Calculated properties

1. distorted cubic TaN(100), bare, pentakis(dimethylamido)tantalum adsorbed on a full inhibitor layer of acetic acid (bound by AcOH → C2H3O2* + ½ H2; 5.2 per nm²), less one molecule per cell,, in-plane cell area 1.54 nm²: r2SCAN+rVV10 (remark: not checked against measurements; the ideal slab's distortion is peculiar to this cell) energy of molecular adsorption, with negative values meaning bound -1.21 eV
2. clean TiN(100) surface, reaction [C4H9S]* + GaCl3 → Cl* + [C4H9S]GaCl2 at a full inhibitor layer of butanethiol (bound by BuSH → C4H9S* + ½ H2; 5.6 per nm²), less one molecule per cell,, 1.78 nm² slab cell, gas phase at 10 Pa: transition-state theory on optB88-vdW//r2SCAN+rVV10 (remark: not checked against measurements; in the adsorbed product the ligand only bridges to the surface; the reference layer relaxed to a lower form; with estimated vibrations) Ea for desorption of the gaseous product (Arrhenius, 250 °C) 1.27 eV, log10 of the rate coefficient for desorption of the gaseous product in s⁻¹ at 250 °C 7.3
3. amorphous MoO3 with an OH density of 4.1 nm⁻², as a model of native Mo oxide, MoO2Cl2 adsorbed on a full inhibitor layer of pyridine (bound by pyridine → C5H4N* + H*; 2.0 per nm²), less one molecule per cell,, in-plane cell area 1.46 nm²: r2SCAN+rVV10 (remark: not checked against measurements; a better pose may have been missed; its electronic state is in doubt; one patch of a glass that a learned potential made) energy of molecular adsorption, with negative values meaning bound -1.18 eV
4. disordered RuO2 layer on Ru(0001), with 3.8 OH per nm² (a model of ruthenium's native oxide), reaction CoCp2 → C10H9Co* + H* (by C-H scission, and then H2O leaves to the gas, taking the surface's OH with it; CoCp2 = bis(cyclopentadienyl)cobalt), in-plane cell area 1.57 nm²: RPBE//r2SCAN+rVV10 (remark: r2SCAN+rVV10 missed its lab check on barriers; crowded by its periodic images; its electronic state is in doubt; one patch of a glass that a learned potential made; the adsorbed molecule is an ion) activation barrier relative to the adsorbed state 1.70 eV